First-principles data

HSE06 hybrid DFT gives a neutral Au interstitial (Au_{i}) in monoclinic CaNi4Au8 in C2/m (pure-element reservoirs, 26-atom supercell) (remark: doubtful: it includes the strain energy of another functional's geometry) a defect formation energy of 2.26 eV. GGA-PBEsol gives monoclinic Al2Si2O7 in P21/c a mean atomic volume of 10.5 Å³/atom.